First-principles data

With PBEsol, we obtain for a neutral Cl-on-Br antisite in Cs4Cl3Br (I4/mmm) (32-atom cell) a mean radial displacement of the defect's first coordination shell (positive outward) of -0.062 angstrom and a maximum atomic displacement in the host lattice of 0.069 angstrom.

With vdW-DF3-opt1, we obtain for rhombohedral In<sub>3</sub>Se(11-20) (R-3m, No. 166) (film 7.8 angstroms in thickness) (remark: doubtful) an electronic DOS in a window of about ±0.2 eV centered on the Fermi energy of 0.363 states/eV per atom.

With r2SCAN, we obtain for orthorhombic BaSr<sub>3</sub>Pd(110) (Cmc2<sub>1</sub>, No. 36) (film 7.4 angstroms in thickness) a calculated bandgap of 0.0 eV.

Calculations on monoclinic Sn<sub>5</sub>HgSe<sub>6</sub>(010) (C2/m, No. 12) (film 12.5 angstroms in thickness) with LDA (remark: doubtful: it includes the strain energy of another functional's geometry) yield a surface energy γ of 0.5 J/m2.